DFT results

r2SCAN gives a (1 1 2)-oriented surface of AgGaGeO4 [No. 82] (terminated by a half layer of O, with AgGaGe beneath, from the bulk band edges) a conduction band minimum below the vacuum level of 4.86 eV.
HSE06 predicts that the (101) surface of Sr2MgWO6 [I4/m] (ending in half a plane of Mg over O, from the bulk band edges) has a conduction band minimum below the vacuum level of 0.80 eV.
r²SCAN+rVV10 gives a (10-13)-oriented surface of CsCu3S2 [No. 164] (terminated by a half layer of CsCu2, with S beneath, from the bulk band edges) a conduction band minimum below the vacuum level of 2.88 eV.
HSE06 gives a (0001)-oriented surface of BiCoSeO6 [No. 163] (terminated by a half layer of Bi, with 3 O beneath, from the bulk band edges) a conduction band minimum below the vacuum level of 2.58 eV.
r2SCAN gives a (10-12)-oriented surface of ZnSbAsO6 [No. 163] (terminated by 2 O, with O beneath, from the bulk band edges) a conduction band minimum below the vacuum level of 5.83 eV.
r2SCAN gives a (1 1 0)-oriented surface of AgGaSeS [No. 24] (Se-terminated, with AgGa beneath, from the bulk band edges) a conduction band minimum below the vacuum level of 4.61 eV.
HSE06 gives a (0 0 1)-oriented surface of Ba(OH)Br [No. 62] (Br-terminated, with BaH beneath, from the bulk band edges) a conduction band minimum below the vacuum level of 1.27 eV.
HSE06 predicts that the (11-23) surface of HoAl3(BO3)4 [R32] (ending in 3 O over B, from the bulk band edges) (remark: 4f levels left out) has a conduction band minimum below the vacuum level of 0.97 eV.